Simulation summary

Crystal & Case & Functional & Remark & log10 of the net turnover frequency in s⁻¹ at 150 °C, neglecting competing reactions & log10 of the net turnover frequency in s⁻¹ at 250 °C, neglecting competing reactions & log10 of the net turnover frequency in s⁻¹ at 350 °C, neglecting competing reactions \\
\hline
amorphous HfO$_{2}$ with 6.7 OH per 100 Å² of surface & reaction O-H* + HfCp(OMe)3 → O-Hf(OMe)3* + CpH (HfCp(OMe)3 = (cyclopentadienyl)trimethoxohafnium) at a full inhibitor layer of aniline (bound by aniline + OH* → C6H6N* + H2O; 4.2 per nm²), 1.19 nm² periodic slab, gas held at 10 Pa & transition-state theory on HSE06-D3(BJ)//r2SCAN+rVV10 & not checked against measurements; from a constrained structure, not a true saddle; one patch of a glass that a learned potential made; the final products' energy is unknown; with estimated vibrations & -44.8 & -37.6 & -32.7 \\
methylated amorphous SiO2 (a model of SiOCH), with 2.8 Si-CH3 and 1.4 OH per nm² & reaction O-[C3H9Si]* + NiCp2 → O-Ni(C5H5)* + [C3H9Si]C5H5 (NiCp2 = bis(cyclopentadienyl)nickel) at a full inhibitor layer of (dimethylamino)trimethylsilane (bound by SiMe3(NMe2) + H* → SiC3H9* + C2H7N; 0.7 per nm²), 1.45 nm² cell, gas at 10 Pa & transition-state theory on optB88-vdW//r2SCAN+rVV10 & not checked against measurements; an unconfirmed saddle; its electronic state is in doubt; one patch of a glass that a learned potential made; the separated products may be too high; the slab may have a lower form; with estimated vibrations & -24.0 & -19.4 & -16.3 \\